First-principles data

OFR2 run on Sb2ScAlO6 (space group R3m) finished: average electron effective mass = 0.51 m₀
GGA-PBEsol run on Ba2CoB2O6(100) slab (space group C2/m), t_film = 12.5 Å (remark: not the ground state) finished: valence band maximum below the vacuum level = 2.74 eV
r2SCAN+SOC run on Pd2AgSn (space group Fm-3m) finished: density of states within about 0.2 eV of the Fermi energy = 0.370 states/eV per atom, Fermi velocity averaged over the Fermi surface = 9.698 10⁵ m/s
PET-MAD-S 1.6 (machine-learned potential) run on HfIrIn (space group P-62m) finished: cell volume per atom = 18.4 Å3/atom
r²SCAN run on ilmenite-type MgTiO3, magnesium-site gold, 1 in every 8 substituted finished: lattice constant a = 5.095 Å, unit-cell parameter c = 14.03 Å, mean dopant-site bond length (CN = 6) = 2.256 Å, volume change per atom = 2.280 %
GGA-PBEsol run on RbAmCO5 (space group P63/mmc), americium-site zirconium, Zr doping level: 16.7% finished: lattice constant a = 5.027 Å, unit-cell parameter c = 11.14 Å, mean dopant-site bond length (CN = 2) = 1.935 Å, volume change per atom = 1.251 %
r²SCAN run on MgY2HfO6 (space group P21/c), oxygen-site nitrogen (site 3 of 3), 1 in every 24 substituted finished: substitutional energy = 5.63 eV
r²SCAN run on Y2CuAl3 (space group P63/mmc), (10-10) surface, 14.3 Å film finished: density of states within about 0.2 eV of the Fermi energy = 0.648 states/eV per atom
GGA-PBEsol run on LaAuS2 (space group C2/m), lanthanum-site strontium, 1 in every 9 substituted finished: calculated maximum bandgap in the neighbourhood of the Fermi energy = 1.433 eV, calculated highest occupied to lowest unoccupied eigenvalue gap = 0.000 eV
GGA-PBEsol run on In3GaAl4Sb7As (space group Pm) finished: formation enthalpy = -0.10 eV atom⁻¹
GGA-PBEsol run on Sc3SnO (space group Pm-3m), oxygen-site carbon, 1 in every 8 substituted finished: substitutional energy = 3.68 eV
SCAN+rVV10 run on Mg2RhSi(10-10) slab (space group P63/mmc), t_film = 10.8 Å finished: workfunction = 3.77 eV
r²SCAN run on NiSe2, sheet finished: valence band maximum below the vacuum level = 5.19 eV
HSEsol run on FeCo2B, (010) surface slab, roughly 10 Å in thickness, outermost Co sites occupied by Ni finished: density of states within about 0.2 eV of the Fermi energy = 0.199 states/eV per atom, spin polarization near EF = 18.73 %, maximum spin magnetic moment on a single atom = 3.151 μ_B
r²SCAN run on NiAl6(10-10) slab (space group R-3), t_film = 10.5 Å finished: average nearest-neighbor distance = 2.523 Å, film thickness t from the outermost nuclear positions = 9.772 Å, min. internuclear distance = 2.342 Å
GGA-PBEsol run on TaV5C4 (space group C2/m) finished: cell volume per atom = 10.6 Å3/atom
GGA-PBEsol run on VCr2 (space group Cmcm), (010) surface, 6.1 Å film finished: surface energy per unit area = 3.40 J/m²
HISS run on In5P3As2 (space group C2/m), phosphorus-site tin (site 2 of 2), 1 in every 9 substituted finished: density of states within about 0.4 eV of the Fermi energy = 0.360 states/eV per atom
GGA-PBEsol run on HfRuRhIn (space group F-43m), neutral ruthenium on the hafnium site, supercell size: 32 atoms, reference: pure elements finished: formation enthalpy = 3.82 eV
DFT-LDA run on CoNi3B2 (space group Fmm2) finished: density of states within about 0.4 eV of the Fermi energy = 0.761 states/eV per atom, spin polarization near EF = -19.49 %, maximum spin magnetic moment on a single atom = 0.694 μ_B
HSE run on Pd6NiIn5 (space group Immm), (001) surface, 12.9 Å film finished: calculated VBM–CBM gap = 0.00 eV
PET-MAD-S 1.6 (machine-learned potential) run on Mg3CdSe4 (space group P-43m) finished: mixing energy relative to CdSe and MgSe in the F-43m structure = 0.517 meV atom⁻¹
GGA-PBEsol run on CaRuNiSi2 (space group I-4m2) finished: cell volume per atom = 15.6 Å3/atom
GGA-PBEsol run on Al4GaP3As2 (space group Cm) (remark: doubtful: it relaxed to a cell whose proportions differ from the given one's by over 8%) finished: calculated maximum bandgap in the neighbourhood of the Fermi energy = 1.137 eV, calculated highest occupied to lowest unoccupied eigenvalue gap = 1.137 eV
GGA-PBEsol run on Fe(111) slab (space group Fm-3m), t_film = 5.9 Å (remark: doubtful) finished: surface energy per unit area = 3.05 J/m² [experiment: Fe (Im-3m): mean surface energy = 2.1 J/m² (generally measured just below the melting point)]
BEEF-vdW run on MnIr5, (010) surface slab, thickness: approx. 11 Å finished: net spin moment = 0.33 μB per atom
vdW-DF2 run on NiCu5(010) slab (space group Amm2), t_film = 7.5 Å (remark: doubtful: it includes the strain energy of another functional's geometry) finished: surface energy per unit area = 1.11 J/m²
optB88-vdW run on MnCoAl12 (space group Amm2), neutral Al vacancy (next to 9 Al and 2 Mn), 28-atom cell, from the pure elements (remark: doubtful: it includes the strain energy of another functional's geometry) finished: formation enthalpy = 1.15 eV
r²SCAN run on ZrAg4 (space group I4/m) finished: formation enthalpy = -0.02 eV atom⁻¹
r2SCAN+D4 run on BaTlAs(11-20) slab (space group P3m1), t_film = 6.9 Å finished: E_vac − E_CBM = 2.51 eV
DFT-LDA run on K2CuCoH6, (11-20) film, about 11 Å thick (on the ordered crystal's own axes), with Br for the outermost H finished: valence band maximum below the vacuum level = 5.44 eV
GGA-PBEsol run on VFe4Ga3 (space group I4/mmm), gallium-site zinc (site 2 of 2), 1 in every 15 substituted finished: density of states within about 0.4 eV of the Fermi energy = 0.926 states/eV per atom, spin polarization near EF = -36.18 %, cell spin magnetic moment = 6.369 μ_B, maximum spin magnetic moment on a single atom = 0.626 μ_B